Simulation summary

1. gaseous SiBr3NHNH2: ωB97X-D3(BJ) molecular dipole moment 1.01 D
2. Hf(NMe2)4 adsorbed on amorphous HfO2 with 6.7 OH per nm², coverage 0.84 per nm², intact: ωB97M-V//r²SCAN+rVV10 (remark: not checked against measurements; one small patch, and a learned potential made the glass; at best metastable, as a reacted form is lower in r2SCAN+rVV10; a bond of the surface opens) adsorbate binding energy E<sub>b</sub> (more negative = stronger binding) -2.24 eV
3. amorphous In-Ga-Zn oxide (In:Ga:Zn = 2:2:1), O atom (bonded to 3 In and 1 Ga at 1.84 to 2.57 Å), defect-free, quenched sample 1: LAK on r²SCAN geometries (remark: such values missed their lab check; a learned potential made the glass) ¹⁷O QCC (C_Q) 3.78 MHz
4. strontium interstitial in hydrogenated SiCN glass, 39 at.% hydrogen, total cell charge 0, mean over cells of the lowest-energy site: r²SCAN (remark: not checked against measurements; the glass is a bond-switching model) insertion energy relative to bulk Sr -1.04 eV, solution energy relative to an isolated Sr atom -2.87 eV
5. a free-standing (110) film of 10 cation layers cut from rock salt (Fm-3m) MgO, 2×2 cell, with 3 H2O taken up on each face per 50 Å² cell: one-shot HSE06 on r²SCAN+rVV10 orbitals and geometries (remark: not checked against measurements; sensitive to the arrangement of H) ionization energy shift with respect to the bare film (referenced to the bulk band edge, average of both faces) -0.06 eV
6. diamond cubic Si, silicon vacancy paired with an oxygen interstitial defect (V<sub>Si</sub>–O<sub>i</sub>), charge +1, spin 1/2, about C2v symmetry, nucleus: Si with 4 Si at 2.36 to 2.37 Å, 5.76 Å from the atom with the most spin, mean of 2 alike: HSE Voronoi spin population of the atom 0.004 electrons, site-projected net spin of s character (PAW sphere) 0.001 electrons
7. W6 cluster adsorbed on clean TiN(100), most stable structure that is 3D or stands on the surface: r²SCAN+rVV10 (remark: the program warned about an electronic state) smallest W-W separation within the cluster 2.31 angstrom, closest contact with a surface N atom 2.02 angstrom, net atomic charge summed over the cluster, Bader method 0.24 e, net spin magnetisation of the cluster by Hirshfeld partitioning 0.3 μB, metal–support adhesion energy of the whole cluster, with the free cluster held in its adsorbed shape (positive if bound) 12.50 eV
8. orthorhombic BaNi<sub>2</sub>P<sub>4</sub> (Immm, no. 71), r²SCAN geometry, a < b < c setting: HSE v<sub>F</sub> (Fermi-surface average) 6.75 ×10⁵ m/s